Calculated properties

Ag3SbSe2S2 (C2) by r²SCAN+rVV10 shifted to the HSE06 gap -> long-wavelength refractive index 3.01, electronic part of the relative permittivity (ε_el) 9.08, refractive index at 589 nm 3.41, birefringence Δn at long wavelengths 0.240, 589 nm birefringence 0.304, direct-transition absorption onset at α = 1 × 10⁴ cm⁻¹ 1.11 eV
C16H22F4I2N2 (P-1) by r²SCAN+rVV10 shifted to the HSE06 gap -> long-wavelength refractive index 1.76, electronic part of the relative permittivity (ε_el) 3.10, refractive index at 589 nm 1.80, birefringence Δn at long wavelengths 0.346, 589 nm birefringence 0.398, ν_d 26
GdBiO2S (P3m1) by r²SCAN shifted to the HSE06 gap -> long-wavelength refractive index 2.56, electronic part of the relative permittivity (ε_el) 6.54, refractive index at 589 nm 2.70, birefringence Δn at long wavelengths 0.059, 589 nm birefringence 0.068, ν_d 14
TlAg2(CO3)2 (P-1) by r²SCAN shifted to the HSE06 gap -> long-wavelength refractive index 3.13, electronic part of the relative permittivity (ε_el) 9.79, refractive index at 589 nm 1.39, birefringence Δn at long wavelengths 2.269, 589 nm birefringence 0.902, direct-transition absorption onset at α = 1 × 10⁴ cm⁻¹ 0.96 eV